First-principles data

We ran DFT (PBEsol) on diffusion of the Co vacancy along the coincidence interface of B20 CoSi(001) with Ti(0001) (matched at 6:15 surface cells, rotated by 0°, Ti strained by 3.4% and -0.5%) (remark: the same calculation in r2SCAN missed its lab check; an idealized interface; metastable, as the host can rebuild around the defect; not relaxed in its magnetic state; the interface was relaxed in a higher electronic state) and found that its segregation energy from the same defect in bulk CoSi (negative if bound) is -0.41 eV.